LaFeGe3 (I4mm), (001) surface, ending in Ge over La; r²SCAN; work function: 4.3 eV